Computed values

DFT-PBEsol run on Mg3HgAg2 (P4/mmm) finished: volume = 18.5 Å³ per atom